{"compound": "tetragonal ScHf2Pt2", "space_group": "P4/mbm", "method": "DFT-PBEsol", "N(E) within ~0.4 eV of EF [states/eV per atom]": 0.920}
{"compound": "rhombohedral RuCu3O6", "space_group": "R-3", "system": "Os_Ru defect (site 2 of 2), 1 in 4", "method": "DFT (LDA)", "N(E) within ~0.4 eV of EF [states/eV per atom]": 0.674, "spin polarisation of the electronic states near the Fermi level [%]": 1.00, "total spin magnetic moment of the cell [μB]": 0.703, "highest spin moment of any atom [μB]": 0.221}
{"compound": "hexagonal Sr2NiCu (10-10)", "space_group": "P63/mmc", "system": "10.8 Å film", "method": "DFT-r2SCAN", "surface energy γ [J/m2]": 0.8}
{"compound": "monoclinic Ba4MgAgSn4", "space_group": "Cm", "method": "DFT-PBEsol", "mass density [g cm⁻³]": 5.793, "mean NN distance [Å]": 3.168, "a-axis length [Å]": 12.09, "b-axis length [Å]": 5.125, "c [Å]": 12.28, "conventional unit-cell parameter β [degrees]": 119.4}
{"compound": "orthorhombic LaPtGe2", "space_group": "Cmcm", "method": "DFT-PBEsol", "bulk modulus K [GPa]": 109}
{"compound": "monoclinic YFeF6", "space_group": "C2/m", "system": "nanosheet, 1 layer", "method": "DFT-r2SCAN", "electron affinity [eV]": 6.0}
{"compound": "tetragonal In2CuMnS4", "space_group": "I-42m", "method": "DFT-PBEsol", "N(E) within ~0.4 eV of EF [states/eV per atom]": 0.337, "spin polarisation of the electronic states near the Fermi level [%]": -63.82, "highest spin moment of any atom [μB]": 3.706}
{"compound": "monoclinic Hf2VSnS8", "space_group": "P2/m", "system": "nanosheet, 1 layer", "method": "HSE06+D3(BJ)", "IP [eV]": 6.9}
{"compound": "Al", "method": "DFT-PBEsol", "remark": "doubtful: the k-mesh, or the interpolation on it, may be too coarse", "N(E) within ~0.4 eV of EF [states/eV per atom]": 0.419}
{"compound": "rhombohedral ZnMoF6 (11-20)", "space_group": "R-3", "system": "13.0 Å film", "method": "r2SCAN+rVV10", "electron affinity [eV]": 6.1}
{"compound": "monoclinic FeAs4 (0 1 0)", "space_group": "C2/m", "system": "11.2 Å film", "method": "HSE12s", "remark": "doubtful: it includes the strain energy of another functional's geometry", "surface energy γ [J/m2]": 0.3}
{"compound": "Ca4MgGa3", "space_group": "P4/mmm", "system": "Al substituting for Ga (site 1 of 3), 1 in 12", "method": "HISS", "N(E) within ~0.4 eV of EF [states/eV per atom]": 0.361}
{"compound": "NbV2Ga2", "system": "thin (001)-oriented layer, about 10 Å thick ({110} on the underlying tetragonal axes), with W for the outermost V", "method": "DFT-HSE06", "remark": "doubtful: the cells may be in different spin or electronic states, so their differences needn't come from the stated change", "N(E) within ~0.2 eV of EF [states/eV per atom]": 0.683}
{"compound": "monoclinic RuPtO4 (0 1 0)", "space_group": "P21/c", "system": "4.5 Å film", "method": "DFT-r2SCAN", "mean NN distance [Å]": 1.866, "film thickness (nucleus to nucleus) [Å]": 4.335, "shortest interatomic distance [Å]": 1.800}
{"compound": "tetragonal Pt5Au", "space_group": "P4/mmm", "method": "HISS", "computed band gap [eV]": 0.0}
{"compound": "hexagonal WN", "space_group": "P63mc", "system": "In_W defect (site 2 of 2), 1 in 16", "method": "DFT-r2SCAN", "substitutional energy [eV]": 3.1}